r2SCAN meta-GGA run on Sr3Ag4Al4 in Immm, neutral strontium monovacancy, Sr-rich finished: formation energy E_f = 2.5 eV
r²SCAN+rVV10 run on Ba3Au4Sb4 in C2/m finished: ρ = 8.81 g/cc, formation energy with respect to competing phases = 43 meV atom⁻¹, atomisation energy per atom = 3.85 eV atom⁻¹, density of states at the Fermi level = 0.18 per eV per atom
r2SCAN meta-GGA run on Ba18Sr35CaO54 in P1 finished: formation energy = -2.9 eV atom⁻¹
r2SCAN meta-GGA run on Sr2Si3 in P2_1/m finished: net magnetization = 0.0 μB per atom
r2SCAN meta-GGA run on Y5Sn4 in Pnma finished: volume = 28 Å^3/atom
r²SCAN+rVV10 run on KTa(PO4)2 in C2/m finished: net magnetization = 0.0 μB per atom
r²SCAN+rVV10 run on K2HfSe3 in C2/m finished: calculated smallest direct gap = 2.49 eV
r2SCAN meta-GGA run on MgNi2Sb (110) surface in Fm-3m finished: r²SCAN adsorption energy of H2O = -0.87 eV, r²SCAN adsorption energy of NH3 = -1.01 eV, ΔE_ad(H2O) − ΔE_ad(NH3) from DFT with r²SCAN = 0.139 eV
r2SCAN meta-GGA run on C40 TaSi2 (10-12) surface finished: surface formation energy = 2.3 J/m^2
r2SCAN meta-GGA run on ilmenite NaSbO3 in R-3 finished: ρ = 4.94 g/cc, formation energy with respect to competing phases = -86 meV atom⁻¹, atomisation energy per atom = 4.22 eV atom⁻¹ [observed: density 4.8 g/cm³ (powder, commercial grade, about 95% pure)]
r2SCAN meta-GGA run on SrZnSnSe4 in Ama2 finished: ε_∞ (r2SCAN) = 5.99
r2SCAN meta-GGA run on AlIr2O6 in P321, neutral O vacancy, O-rich finished: formation energy E_f = 3.9 eV
a search for surface states (r²SCAN) run on CuCd2GaTe4 in I-4 finished: calculated E_g(surface, semilocal) = 0.73 eV
r²SCAN+rVV10 run on Sc2GaS in P6_3/mmc finished: net magnetization = 0.0 μB per atom
HSE06 hybrid DFT run on SrAg2SiSe4 in I222 finished: calculated smallest direct gap = 1.56 eV, calculated electronic band gap E_g with SOC included = 1.01 eV, ρ = 5.29 g/cc, formation energy with respect to competing phases = -6 meV atom⁻¹
r2SCAN meta-GGA run on CeIr3 in R-3m, (0001) surface (remark: on (0001), next to Ir) finished: energy of dissociatively adsorbed H2 with adjacent fragments, using the r²SCAN functional = -2.10 eV
HSE06 hybrid DFT run on Sr3SiO5 in P4/ncc finished: net magnetization = 0.0 μB per atom
revTPSS run on Zr3NbC4 in R-3m finished: net magnetization = 0.0 μB per atom
r2SCAN meta-GGA run on Tb2FeCo3 in R-3m finished: G-modulus = 35 GPa, Young modulus = 96 GPa
r2SCAN meta-GGA run on TcFe12 in R-3 finished: calculated band gap = 0.0 eV
r²SCAN+rVV10 run on In5As3Se3 in Pmm2 finished: net magnetization = 0.0 μB per atom
r2SCAN meta-GGA run on WCr2 (211) surface in Fd-3m, ISPIN = 1 finished: surface formation energy = 3.6 J/m^2
r2SCAN meta-GGA run on Bi6OsO12 in R-3 finished: calculated band gap = 0.0 eV
r²SCAN+rVV10 run on Sc3GaO in Pm-3m finished: net magnetization = 0.0 μB per atom
r2SCAN meta-GGA run on Hf2MoC3 in P-3m1 finished: ρ = 11.59 g/cc, formation energy with respect to competing phases = 79 meV atom⁻¹, atomisation energy per atom = 7.61 eV atom⁻¹, density of states at the Fermi level = 0.21 per eV per atom
r2SCAN meta-GGA run on rock-salt PbSe finished: formation energy = -0.7 eV atom⁻¹ [observed: formation enthalpy -102.9 kJ/mol, or -0.5332 eV/atom (298 K)]
HSE06+D3 run on ZnWN2 in P6_3/mmc finished: volume = 9 Å^3/atom
r²SCANh run on Ag8Cd3Zn12BeGa8S32 in P1 finished: volume = 21 Å^3/atom
r2SCAN meta-GGA run on Co8RhGe8Te7 (010) surface in P1 finished: surface formation energy = 0.6 J/m^2
r²SCAN+rVV10 run on Al2IrO6 in P321 finished: volume = 9 Å^3/atom
r2SCAN meta-GGA run on KU2O6 in Fm-3m finished: G-modulus = 64 GPa, Young modulus = 165 GPa
r2SCAN meta-GGA run on Nb5N6 in P6_3/mcm finished: ρλ product = 18.7 10⁻¹⁶ Ω m², resistivity × electron MFP, best axis = 15.6 10⁻¹⁶ Ω m², ρλ figure of merit along the least favorable axis = 20.8 10⁻¹⁶ Ω m², net transport spin polarization along the majority-spin direction = 0.00 %